Crystal  Space group  Theory  Result
Fe2Rh4Ir3  C2/m  r²SCAN with spin–orbit coupling  orbital moments (spins along [0.56 0 1], Fe) 0.084 μB; orbital moments (spins along b, Fe) 0.078 μB
CrFe5Rh6  Immm  r²SCAN with spin–orbit coupling  orbital moments (spins along c, Cr) 0.005 μB; orbital moments (spins along a, Cr) 0.010 μB
Ti2TaFe3  P4/mmm  r²SCAN with spin–orbit coupling  orbital moments (spins along a, Ti) -0.018 μB
Ag2MnInS4  I-4  r²SCAN with spin–orbit coupling  orbital moments (spins along c, Mn) -0.003 μB; orbital moments (spins along a, Mn) -0.004 μB
FeCoSb4  P2/m  r²SCAN with spin–orbit coupling  orbital moments (spins along [102], Fe) 0.054 μB; orbital moments (spins along [102], Co) 0.063 μB; orbital moments (spins along b, Fe) 0.048 μB
LaTa2Co9  R-3m  r²SCAN with spin–orbit coupling  orbital moments (spins along c, La) -0.025 μB; orbital moments (spins along c, Ta) 0.001 μB; orbital moments (spins along a, La) -0.025 μB
Y2MnCo3Ge4  P-4m2  r²SCAN with spin–orbit coupling  orbital moments (spins along c, Mn) 0.022 μB; orbital moments (spins along a, Mn) 0.017 μB
Ti3NbFe4  P4/mmm  r²SCAN with spin–orbit coupling  orbital moments (spins along c, Nb) -0.019 μB
NiMn2Te6  P-31m  r²SCAN with spin–orbit coupling  orbital moments (spins along c, Ni) 0.003 μB; orbital moments (spins along c, Te) 0.028 μB; orbital moments (spins along [1 −1 0], Ni) 0.003 μB; orbital moments (spins along [1 −1 0], Mn) 0.050 μB; orbital moments (spins along [1 −1 0], Te) 0.021 μB
Fe3Ni3Pt2  Pmmm  r²SCAN with spin–orbit coupling  orbital moments (spins along b, Pt) 0.095 μB; orbital moments (spins along c, Pt) 0.085 μB
Rh2IrPt6  P-1  r²SCAN with spin–orbit coupling  orbital moments (spins along [−0.15 1 −0.60], Rh) 0.026 μB; orbital moments (spins along [−0.15 1 −0.60], Ir) 0.081 μB; orbital moments (spins along [1 0.59 0.55], Rh) 0.034 μB; orbital moments (spins along [1 0.59 0.55], Ir) 0.063 μB
ScFeB2  Pnma  r²SCAN with spin–orbit coupling  orbital moments (spins along c, Fe) 0.037 μB; orbital moments (spins along a, Sc) -0.004 μB
HfMnPt2  P4/mmm  r²SCAN with spin–orbit coupling  orbital moments (spins along c, Hf) -0.027 μB; orbital moments (spins along c, Mn) 0.005 μB; orbital moments (spins along a, Hf) -0.004 μB; orbital moments (spins along a, Mn) -0.002 μB